Simulation summary

Ag2F8Rh (space group C2/m), (100)-oriented surface, 14.5 Å thick film
functional: PBEsol
surface energy γ: 0.22 J/m^2

NiRhZn2 (space group Fm-3m), (110)-oriented surface, 6.2 Å thick film
functional: LDA
work function φ: 5.06 eV

FH2K2Rb (space group I4/mmm), neutral vacant fluorine site (Va_{F}), supercell size: 30 atoms, reference: pure elements
functional: r2SCAN
ΔE_f: 6.43 eV

ordered Hg0.25Cd0.75Te (space group Cm)
functional: HLE16
CBM effective mass: 0.10 m0